α-cristobalite SiO2(101) with 4.9 single silanols per nm², band of the Si-O stretch of OH bonded to Si (mixed with the motion of the slab's own bonds; the lower in wavenumber of 2 such; one mode per cell) at the reacting site after the step O-SiMe3* + AlMe2(OiPr) → O-AlMe(OiPr)* + SiMe4 (earlier: SiMe3(NMe2) binds at O-H and loses NMe2 as HNMe2), 1.6 nm² cell
functional: DFT-PBEsol
remark: the product may have lower forms
mean internuclear distance r of the bonds taking part in the stretch: 1.637 Å

a-InGaZnO4 (6.9 OH/nm²), band of the O-H stretch of OH bonded to Ga and In (2 modes per cell) at the reacting site before the step O-H* + AlMe3 → O-AlMe2* + CH4, slab model with a cell area of 1.2 nm²
functional: DFT-PBEsol
remark: one small patch, and a learned potential made the glass
mean internuclear distance r of the bonds taking part in the stretch: 0.974 Å

Si2N2O (amorphous surface, NH2: 1.7 nm⁻², OH: 3.4 nm⁻², NH: 3.4 nm⁻²), band of the Si-O stretch of OH bonded to Si (the higher in wavenumber of 2 such; 3 modes per cell), slab model with a cell area of 1.2 nm²
functional: r²SCAN+rVV10
remark: one small patch, and a learned potential made the glass
mean internuclear distance r of the bonds taking part in the stretch: 1.626 Å
longitudinal interatomic force constant (Cartesian IFC) of the bond: 27.3 eV/Å²
contribution of the assigned motion to the band: 43 %

β-Si3N4(0001) surface terminated with 6.0 NH2 and 6.0 NH per nm², band of the N-H stretch of weakly hydrogen-bonded NH bonded to two Si (one mode per cell) at the reacting site before the step N-H* + N-HfCl3* → (N)2HfCl2* + HCl (earlier: HfCl4 binds at N-H and loses Cl as HCl), slab model with a cell area of 1.5 nm²
functional: rev-vdW-DF2
mean internuclear distance r of the bonds taking part in the stretch: 1.024 Å